Simulation summary

Crystal, Space group, Theory, Result
cubic Mg2IrAg, Fm-3m, "HSE06, intrinsic part, bands filled at 300 K", spin-Hall conductivity (SHC) at the HSE06 level 976 ħ/e S/cm; collinear spin Hall conductivity from HSE06 with spins parallel to the spin current 0 ħ/e S/cm
trigonal LiLu4MgPt4Bi5, P3m1, "HSE06, intrinsic part, bands filled at 300 K", spin-Hall conductivity (SHC) at the HSE06 level 99 ħ/e S/cm; collinear spin Hall conductivity from HSE06 with spins parallel to the spin current 102 ħ/e S/cm
triclinic CdBiSb, P1, "HSE06, intrinsic part, bands filled at 300 K", spin-Hall conductivity (SHC) at the HSE06 level 437 ħ/e S/cm; collinear spin Hall conductivity from HSE06 with spins parallel to the spin current 435 ħ/e S/cm
hexagonal AuMo3Te3, P6_3/m, "HSE06, intrinsic part, bands filled at 300 K", spin-Hall conductivity (SHC) at the HSE06 level -6 ħ/e S/cm; collinear spin Hall conductivity from HSE06 with spins parallel to the spin current 11 ħ/e S/cm
skutterudite RhSb3, -, "HSE06, intrinsic part, bands filled at 300 K", spin-Hall conductivity (SHC) at the HSE06 level -3 ħ/e S/cm; collinear spin Hall conductivity from HSE06 with spins parallel to the spin current 2 ħ/e S/cm
trigonal HfTa11C6, P31m, "HSE06, intrinsic part, bands filled at 300 K", spin-Hall conductivity (SHC) at the HSE06 level -1264 ħ/e S/cm
rhombohedral Li2PbSnBi6, R3m, "HSE06, intrinsic part, bands filled at 300 K", spin-Hall conductivity (SHC) at the HSE06 level 510 ħ/e S/cm; collinear spin Hall conductivity from HSE06 with spins parallel to the spin current 254 ħ/e S/cm